| Formula | Space group | System | Method | Mean distance to the nearest neighbour [Å] | Height between the outermost atoms [Å] | Mean spacing of the layers [Å] |
|---|---|---|---|---|---|---|
| NaSnBr3 | Cmc21 | sheet, 2 layers | r²SCAN+rVV10 | 2.852 | 17.40 | 10.21 |